DFT results

r2SCAN+rVV10 shifted to the HSE06 gap predicts that tetragonal AuAlAt4 [I-4, #82] has a theoretical onset above band gap of 0.03 eV, an onset of direct absorption at 10 per μm of 3.16 eV, a direct absorption at 589 nm of 0.00 per μm and an efficiency of an ideal solar cell 0.5 μm thick by direct absorption of 15.8 %.
r2SCAN shifted to the HSE06 gap predicts that rhombohedral Na4BeP2 [R-3m, #166] has a theoretical onset above band gap of 0.84 eV, an onset of direct absorption at 10 per μm of 3.13 eV, a direct absorption at 589 nm of 0.18 per μm and an efficiency of an ideal solar cell 0.5 μm thick by direct absorption of 10.0 %.